{"compound": "Cd₂GeP₄Si", "space_group": "I4̄", "method": "r2SCAN", "computed energy band gap [eV]": 1.6}
{"compound": "Cr2SiB2", "space_group": "Cmmm", "method": "r2SCAN", "bulk modulus K [GPa]": 291}
{"compound": "Ba₄BrI₃K₈SSe₁₁Y₄", "space_group": "P2₁/m", "method": "r2SCAN", "V/N [Å³/atom]": 33}
{"compound": "As₄Cs₃KSi₄Te₄", "space_group": "P4̄3m", "method": "r2SCAN", "ΔHf [eV atom⁻¹]": -0.5}
{"compound": "lutetium stannate", "space_group": "Imma", "method": "a calculation of effective masses (r2SCAN on HSE06's structure, without spin-orbit coupling)", "energy separation to the next band at the valence band maximum [eV]": 0.36}
{"compound": "lanthanum molybdenum oxide La₃Mo₂O₁₀", "space_group": "P1", "method": "Boltzmann equation in r2SCAN+U", "remark": "without scattering by spins", "r2SCAN+U anisotropy ratio (max/min) of the lattice thermal conductivity at 300 K": 1.3, "lattice thermal conductivity κl along the lowest-conductivity direction, calculated with r²SCAN+U at 300 K [W/m-K]": 2.04, "average lattice thermal conductivity at 300 K from the Boltzmann transport equation with r2SCAN+U [W/m-K]": 2.28}
{"compound": "magnesium mercury telluride Mg₂HgTe₃", "space_group": "I4̄m2", "system": "(001) surface plane", "method": "r2SCAN+rVV10", "γ_surf [J m⁻²]": 0.2}
{"compound": "calcium iron osmium oxide Ca₂FeOsO₆", "space_group": "Pca2₁", "method": "r2SCAN+U", "V/N [Å³/atom]": 11}
{"compound": "Cu2(NH3)4SO4", "space_group": "I-42d", "method": "r2SCAN+U", "ΔHf [eV atom⁻¹]": -0.7}
{"compound": "Tm2CrSbO7", "space_group": "Imma", "method": "r2SCAN+U", "remark": "4f moments left out; the magnetic order is undecided", "magnetic moment per atom [Bohr magnetons per atom]": 0.3}
{"compound": "ZrTi3C4", "space_group": "R-3m", "method": "r2SCAN", "V/N [Å³/atom]": 11}
{"compound": "aluminium oxide", "space_group": "C2/m", "method": "r2SCAN", "high-frequency dielectric constant": 2.85, "min. optical phonon freq. (Γ point) [cm⁻¹]": 158, "wavenumber of the highest vibrational mode at the Brillouin zone center with TO–LO splitting [cm⁻¹]": 966, "lab value": "Al2O3 (R-3c): electronic permittivity = 3.1 (single crystal, 300 K)"}